gaseous triethylindium (InEt3), In atom (bonded to 3 C), molecule in isolation
functional: PBEsol ΔSCF on r2SCAN+rVV10 geometries
remark: its lab check passed, but lacked some of these elements; its calibration, in a metal, may not carry over
core-level In 3d5/2 binding energy (from the vacuum level, calibrated to one measured line): 450.12 eV